Simulation summary

Calculations on SrRuOsO$_{6}$ (space group P312, no. 149) with r2SCAN meta-GGA yield an E$_{form}$ of -1.7 eV per atom.